compound; functional; remark; binding energy of the free neutral atom to the sheet (positive if bound) [eV]
interstitial Mo inside the layer in free-standing monolayer 2H-MoS2; HSE06 hybrid DFT; "the same atoms are lower as another defect; not checked against measurements"; 0.84
an adatom of Hf on free-standing monolayer 2H-MoTe2; r2SCAN+rVV10; "the same atoms are lower as another defect; not checked against measurements"; 2.16
Na adsorbed on free-standing monolayer 1T-PtSe2; rev-vdW-DF2; "depends on the cell's size; not checked against measurements"; 1.63
adatom of H on the S face on free-standing monolayer WSSe (Janus 2H); rev-vdW-DF2; "the same atoms are lower as another defect; not checked against measurements"; 0.60
substrate-free 1L 2H-MoSe2 containing an intralayer C interstitial; HSE06 hybrid DFT; "the same atoms are lower as another defect; not checked against measurements"; 3.82
chlorine adatom on a single layer of InSe in vacuum, with no substrate; rev-vdW-DF2; not checked against measurements; 1.50
O_ad on free-standing puckered single-layer SnS; HSE06 hybrid DFT; not checked against measurements; 3.69
Cl adsorbed on free-standing monolayer 1T-HfSe2; HSE06 hybrid DFT; "depends on the cell's size; not checked against measurements"; 0.88
an adatom of F on free-standing monolayer GeS (puckered); HSE06 hybrid DFT; not checked against measurements; 2.94
an adatom of Te on free-standing monolayer 2H-WS2; HSE06 hybrid DFT; not checked against measurements; 0.54
single H atom adsorbed on a free-standing β-arsenene monolayer; r2SCAN+rVV10; not checked against measurements; 1.26
isolated indium adatom on an unsupported phosphorene monolayer; HSE06 hybrid DFT; "depends on the cell's size; not checked against measurements"; 1.28
Au adatom, S side, on free-standing monolayer Janus 2H-MoSSe; r2SCAN+rVV10; not checked against measurements; 1.08
Cu adatom defect in free-standing monolayer WSe2 (2H phase); r2SCAN+rVV10; not checked against measurements; 1.33
Sb adsorbed on free-standing monolayer 1T-SnS2; HSE06 hybrid DFT; "depends on the cell's size; not checked against measurements"; 0.61
Bi adatom on free-standing monolayer h-BN; r2SCAN+rVV10; not checked against measurements; 0.18